DFT results

crystal & space group & case & theory & result \\
\hline
Pt (platinum) & No. 166 & - & LDA (VWN) & DOS within ~0.2 eV of EF 1.821 states/eV per atom; Fermi velocity averaged over the Fermi surface 3.556 10⁵ m/s \\
ZnInAsSe & No. 160 & under biaxial strain of +1.5% in the (0001) plane & DFT-r2SCAN & 50th-percentile optical transition energy 4.304 eV; ΔE vs. the undeformed cell 4.153 meV/atom; average of the two in-plane principal stresses (tension taken as positive) 1.740 GPa \\
magnesium cadmium zinc oxide MgCd3Zn2O6 & No. 8 & - & TPSSh & calculated VBM–CBM gap 1.20 eV \\
titanium molybdenum rhenium selenide TiMoReSe6 & No. 8 & - & r²SCAN+rVV10 & unit-cell parameter a 16.16 Å; unit cell dimension b 3.337 Å; lattice parameter c 7.496 Å; mass per unit volume 7.116 g cm⁻³; mean distance to the closest neighbouring atom 2.519 Å; conventional unit cell angle β 111.9 degrees \\
gold indium antimonide Au3InSb2 & No. 63 & - & PET-OMAD-S (machine-learned potential) & ΔEf -0.10 eV/atom \\
intermetallic NbAuGa & No. 194 & - & DFT-PBEsol & elastic stiffness constant C33 248.5 GPa; elastic stiffness constant C44 76.39 GPa; ν_VRH 0.314; longitudinal sound velocity vl (polycrystalline) 4.767 km/s; transverse wave speed cT in a polycrystalline solid 2.482 km/s; Debye temperature (elastic) 325.7 K \\
ordered Ga0.875Al0.125As0.25Sb0.75 & No. 6 & - & DFT-HSE06 & calculated minimum direct band gap 0.432 eV \\
CdHg3Te4 & Pmn21 & -1.5% biaxial strain in the (001) plane & M06-SX & calculated minimum direct band gap 0.463 eV \\